* ruthenium rhodium silicide (RuRh4Si5) (Cmmm): PET-OMat-S (machine-learned potential) enthalpy of formation -0.54 eV atom⁻¹
* Sr2OTe (P4/nmm), at 8 GPa: GW (G0W0 from PBEsol) theoretical energy band gap 2.75 eV
* intermetallic FeCo4AgGa2 (P4/mmm), on the lattice of FeRh4AgGa2: SCAN+rVV10 density of electronic states g(E) within roughly 0.2 eV on either side of the Fermi level 0.626 states/eV per atom, degree of spin polarisation around E_F -45.53 %, largest local spin magnetic moment μ_spin 3.029 μB
* Sr4Pd3Au5Sn2Ge6 (Fmm2): MACE-MPA-0 (machine-learned potential) enthalpy of formation -0.59 eV atom⁻¹